First-principles data

Compound	Space group	Case	Theory	Remark	Result
aqueous scission of the gallium–oxygen bond in GaCl₂(H₂O)-OGa(OH)₂(H₂O) (a molecular model for Ga₂O₃) by HF in the presence of H₃O⁺	-	3 further explicit waters, etchant at 1 mol/L, its parts already together, a path on which the metal first binds the new group	PBE0-D3(BJ)/SMD//B3LYP-D4	this method missed its lab check; rough, as its top isn't a saddle; the metal has fewer neighbors than in many solids, so may react far more easily than its film; the metal may hold too few waters; ωB97M-V's barriers on metals are below measured ones; forms with a further bridge, which can be much lower, were left out	ΔG‡ at 25 °C (maximum rise in G from the reactants or any prior minimum) 27.3 kJ/mol; decadic logarithm of the Eyring–Polanyi rate per bond in s⁻¹ at 25 °C with the pre-formed etchant complex at 1 mol dm⁻³ 8.0
intermetallic Ru₂Al₃	I4/mmm	Os2Al3-type structure, in tension along [110], other stresses relaxed	r2SCAN	past the first instability in r2SCAN	frequency of the softest non-translational phonon mode in a small supercell under 10% tensile strain (negative values denote imaginary modes) -0.40 THz; frequency of the softest non-translational phonon mode in a small supercell under 12.5% tensile strain (negative values denote imaginary modes) -1.05 THz; frequency of the softest non-translational phonon mode in a small supercell under 20% tensile strain (negative values denote imaginary modes) -3.65 THz
zirconium boride ZrB₂	P6/mmm	O bound to the B vacancy, O next to 1 B	r2SCAN	not checked against measurements	binding energy Eb between the vacancy and the O interstitial (zero-point vibrations omitted, positive if binding is favourable) 3.09 eV; ZPE-corrected binding energy of interstitial oxygen to the vacancy (positive for attraction) 3.12 eV
loss of one H atom from adsorbed CH₃CHCHC(CH₃)O to the Co/Si-terminated CoSi₂(110) surface, leaving CH₃CCHC(CH₃)O* and H*	-	-	RPBE//rev-vdW-DF2	-	energy barrier for the surface reaction from the adsorbed initial state 0.99 eV; Ea,app (from the gas-phase reactant) 0.28 eV